α-cristobalite SiO2(101) with 4.9 single silanols per nm², C atom (in C6H17HfN2; bonded to 3 H and N; 3.9 Å above the adsorbate-free surface's top heavy atom) of the adsorbed product of the step O-Hf(NEtMe)3* + H2 → O-HfH(NEtMe)2* + HNEtMe (earlier: Hf(NEtMe)4 binds at O-H and loses NEtMe as HNEtMe), coverage 0.61 per nm² by PBEsol ΔSCF on r²SCAN+rVV10 geometries (remark: its lab check passed, but had no case like this; the product may have lower forms) -> binding energy Eb of the carbon 1s level with respect to the vacuum level of the surface without adsorbates (calibrated to one measured line) 290.67 eV
h-boron nitride (space group P6₃/mmc), substitutional W on the B site (W_B) by HSE -> emission linewidth at room temperature for hole capture by the 0 charge state 0.67 eV
clean Ru(0001) vs. methylated amorphous SiO₂ as a proxy for SiOCH, with Si-CH₃ and OH densities of 2.8 and 1.4 nm⁻², initial uptake of (1-ethyl-1,4-cyclohexadiene)(ethylbenzene)ruthenium after the inhibitor (dimethylamino)trimethylsilane (100 Pa; a full layer wherever it stays), precursor at 10 Pa by transition-state theory on r²SCAN+rVV10 (no better than guessing on published processes) (remark: this method missed its lab check on sticking probabilities; first steps on ideal surfaces, not a film's selectivity; one patch of a glass that a learned potential made; the limits are for a further step that takes 1 s or no time; the slab may have a lower form; this approach missed its lab check on selectivity; uptake on Ru(0001) is rough; uptake on SiOCH may be too low) -> lower estimate of log10 of the relative uptake rate, Ru(0001) vs. SiOCH, at T = 350 °C -2.2, upper end of the range of log10(rate on Ru(0001) / rate on SiOCH) for uptake at 350 °C -0.1
gas-phase reaction [Ba(OH)2]2 → 2 Ba(OH)2 by a collision-limit estimate on ωB97M(2)//PBE0-D3(BJ) (remark: not checked against measurements) -> log10 of an upper bound on the high-pressure rate constant in s⁻¹ at 200 °C -6.5, log10 of an upper bound on the high-pressure rate constant in s⁻¹ at 300 °C -2.4, log10 of an upper bound on the high-pressure rate constant in s⁻¹ at 400 °C 0.5
dissociative electron capture by gaseous CF₃CHFCF₃ to give CF₃CHCF₃ + F⁻, parent molecule: 1,1,1,2,3,3,3-heptafluoropropane by PBE0-D3(BJ)//ωB97X-D3(BJ) (remark: not checked against measurements) -> thermochemical threshold at 0 K 1.27 eV
PtPb₃Bi intermetallic (space group P4₂/mnm), r2SCAN structure by PBEsol + Boltzmann transport with a constant relaxation time (remark: the same calculation in r2SCAN missed its lab check on Hall coefficients for a constant mean free path; without dispersion, so weakly bound layers or chains may lie too far apart; the mean Hall coefficient's sign depends on the scattering that is assumed) -> ordinary low-field Hall coefficient RH for B ∥ a at 295 K (negative for electrons) -0.722 ×10⁻¹⁰ m³/C, weak-field ordinary Hall constant at 295 K for a c-axis field (positive if hole-like) -3.48 ×10⁻¹⁰ m³/C, ordinary RH at 295 K (low-field limit, directional average, negative if electron-like) -1.64 ×10⁻¹⁰ m³/C
amorphous indium gallium zinc oxide with an atomic ratio of In:Ga:Zn = 3:1:1, In atom (bonded to 5 O at 2.07 to 2.26 Å), defect-free, quenched sample 2 by LAK on r²SCAN geometries (remark: such values missed their lab check, which had only other elements; a learned potential made the glass) -> ¹¹⁵In nuclear quadrupole coupling constant (C_Q) -150 MHz
isolated slab with 6 metal-atom layers built from bulk P21/c HfO₂ in the (100) orientation, with 2 × (O replaced by NH) on each face per 27 Å² cell by r²SCAN on r²SCAN+rVV10 geometries (remark: not checked against measurements) -> surface formation energy (mean of both faces, relative to the crystal and free NH3 and H2O at 0 K) 2.98 J/m2, E − E_ref (ref.: bulk monoclinic P21/c with isolated NH₃ and H₂O at 0 K) 844.5 meV per cation, substitution energy relative to the clean slab, per O replaced by NH, with NH₃ as reactant and H₂O as by-product (negative if exothermic) 0.866 eV
gaseous WBr2⁻, sextet, anion of: tungsten dibromide by B2GP-PLYP-D3(BJ)//ωB97X-D3(BJ) (remark: a ground state's spin is unsure) -> quartet-state electronic energy with respect to the sextet state 0.19 eV
the reaction Ta((CH3)3CN)* → TaN* + CH3C(CH3)CH3* on N-terminated ε-TaN(10-11) by r²SCAN+rVV10//rev-vdW-DF2 (remark: this method puts whole depositions too far uphill) -> reaction energy for separately adsorbed reactants and products -0.79 eV
otherwise clean GaAs(110), reaction PH2* → PH* + H* (decomposition of an adsorbed fragment; the group's H moves to a surface As atom that is three or more bonds from its site, and its P atom bonds to a surface Ga atom that is two bonds from its site) at two bonded surface atoms (Ga-PH2 and As-H), 1.35 nm² cell by r²SCAN+rVV10 (remark: this method missed its lab check on barriers) -> activation energy 1.80 eV, backward reaction barrier 0.42 eV
clean TiN(100) surface, reaction MoCl5 → MoCl4* + Cl* at a full inhibitor layer of acetic acid (bound by AcOH → C2H3O2* + ½ H2; 5.6 per nm²), 1.78 nm² cell, gas at 10 Pa by transition-state theory on rev-vdW-DF2//r²SCAN+rVV10 (remark: not checked against measurements; each molecule is taken to wait as the bound ion; from a constrained structure, not a true saddle; the adsorbed precursor is ionized, so this holds only at about one per cell; with estimated vibrations) -> decadic logarithm of the rate coefficient in s⁻¹ for reaction out of the adsorbed state at 400 °C -7.9
one Na atom on free-standing graphene with a six-atom hole (one ring) whose 6 rim atoms are replaced by N by rev-vdW-DF2 on r²SCAN+rVV10 geometries (remark: the same calculation in r2SCAN+rVV10 missed its lab check) -> binding strength at the deepest site, measured from the isolated atom (positive if bound) 4.39 eV, energy of the lowest-energy site referenced to the adatom on the pristine sheet -3.69 eV
α-aluminium oxide, substitutional P on the Al site (P_Al), charge 0 by r²SCAN -> Al Bader charge averaged over 2 atoms located 3.7 Å from the center of the defect 2.51 e
wurtzite AlN (space group P63mc), O on N's site next to a vacancy of N, in the lowest form on its migration path by r²SCAN (remark: the pair may not be bound; a rival form or path lies close; a doubtful electronic state; not checked against measurements) -> relaxation volume ΔV_rel of the +2 charge state, Fermi energy at the valence band edge -0.6 Å^3, charge-state +2 relaxation volume, Fermi level pinned to the conduction band edge 12.9 Å^3
CHOH* dissociation to COH* + H* on the (110) face of the γ phase of TiAl, Al-terminated by harmonic transition-state theory on rev-vdW-DF2 (remark: this method missed its lab check on barriers) -> log10 k_fwd (s⁻¹) at 200 °C 11.0, log10 k_fwd (s⁻¹) at 300 °C 11.4, log10 k_fwd (s⁻¹) at 400 °C 11.7, base-10 logarithm of the per-site reverse rate constant in s⁻¹ at 300 °C and unit coverages 5.7